Computed values

formula  space group  case  method  remark  result  experimental value
In2GaAsSb2  Cm  -  SCAN  -  density of states N(E) averaged over approximately E_F ± 0.2 eV 0.386 states/eV per atom  -
triclinic I8Br3Cl  P1, triclinic  -  rVV10  doubtful  hole eff. mass (directional harmonic avg.) 0.751 mₑ  -
tetragonal MgAu3  I4/mmm, tetragonal  using the TiAu3 cell parameters  HISS  -  calculated E_g 0.00 eV  -
CdZn6S7  R3m  +1.8% shear strain between [11-20] and [0001]  Stillinger-Weber (force field)  without LO-TO splitting  highest-frequency Γ mode without LO–TO splitting 467 cm-1  -
monoclinic ZrTiNb2N2  Pm, monoclinic  using the ZrTiMo2N2 cell parameters  DFT (r2SCAN)  -  ρ(300 K) 31.6 μΩ-cm  -
cubic HfRuCoGa  F-43m, cubic  -  DFT (PBEsol)  -  average volume per atom 14.0 Å^3/atom  -
monoclinic PdPt5  C2/m, monoclinic  -  BEEF-vdW  -  E_form -0.01 eV per atom  -
rhombohedral InGaZnO4  R3m, rhombohedral  pressurized to 16 GPa  DFT (PBEsol)  -  average volume per atom 10.8 Å^3/atom  -
trigonal Ta4CuAl3  P3m1, trigonal  -  r2SCAN+SOC  -  average volume per atom 16.6 Å^3/atom  -
monoclinic Sn6STe5  C2/m, monoclinic  -  optB88-vdW  doubtful: the gap is so narrow that the bands may be inverted  hole eff. mass (directional harmonic avg.) 0.061 mₑ  -
ScIrSi3  I4mm  -  DFT (PBEsol)  -  incompressibility 139 GPa  -
monoclinic Sr2In2O2Te3  C2/m, monoclinic  -  HISS  -  electron effective mass m* 0.89 mₑ  -
cubic CaZn2La  Fm-3m, cubic  -  hybrid DFT (HSE06)  doubtful  average Fermi velocity 4.966 10⁵ m/s  -
cubic Rb3TeH  Pm-3m, cubic  -  DFT (LDA)  -  average volume per atom 31.6 Å^3/atom  -
monoclinic BeZnHgTe3  Cc, monoclinic  -  SevenNet-l3i5 (machine-learned potential)  -  polycrystalline shear modulus in the Voigt-Reuss-Hill approximation 18.14 GPa; E_VRH 47.77 GPa; ν_H 0.317; aggregate compressional wave velocity V_P 3.303 km/s; polycrystalline shear wave velocity 1.711 km/s; θ_D from the mean sound velocity 184.8 K  -
trigonal HfZrNbTe6  P3m1, trigonal  +1.6% (0001) biaxial strain, out-of-plane dimension fixed  hybrid DFT (HSE06)  -  calculated E_g 0.00 eV  -
rhombohedral Ag2PtF6  R-3, rhombohedral  -  DFT (LDA)  doubtful: it relaxed to a cell whose proportions differ from the given one's by over 8%  θ_D from the mean sound velocity 144.6 K  -
monoclinic Li2ScYSe4  P2/m, monoclinic  -  DFT (r2SCAN)  without LO-TO splitting  highest-frequency Γ mode without LO–TO splitting 301 cm-1  -
PtMn  P4/mmm  +0.8% uniaxial strain along [001]  rev-vdW-DF2  -  magnetic moment 0.00 μB per atom  -
tetragonal Y3Au2Zn  P4/mmm, tetragonal  -  PET-MAD-S 1.6 (machine-learned potential)  -  single-crystal elastic constant C44 32.92 GPa; ν_H 0.320; aggregate compressional wave velocity V_P 3.672 km/s; polycrystalline shear wave velocity 1.890 km/s; θ_D from the mean sound velocity 221.4 K  -
monoclinic KTl2InBr4  P2/m, monoclinic  -2.4% (100) biaxial strain, out-of-plane dimension fixed  DFT (PBEsol)  without LO-TO splitting  highest-frequency Γ mode without LO–TO splitting 132 cm-1  -
tetragonal V4GaGe  P4/mmm, tetragonal  +2% (001) biaxial strain, out-of-plane dimension fixed  DFT (PBEsol)  -  density of states N(E) averaged over approximately E_F ± 0.2 eV 0.814 states/eV per atom; energy relative to the unstrained structure 13.76 meV per atom; average in-plane stress (σ_xx + σ_yy)/2 (tensile > 0) 7.780 GPa  -
monoclinic BiSb3S4Se2  Cm, monoclinic  -  rVV10  doubtful: the gap is so narrow that the bands may be inverted  electron effective mass m* 0.24 mₑ  -
rhombohedral Ba3V2O8  R-3m, rhombohedral  ε_[1-100] = +1.5%, uniaxial  r2SCAN+D3(BJ)-ATM+SOC  -  calculated E_g 4.18 eV  unstrained Ba3V2O8 (rhombohedral, R-3m): optical gap 4.0 eV (fundamental absorption boundary, optical absorption)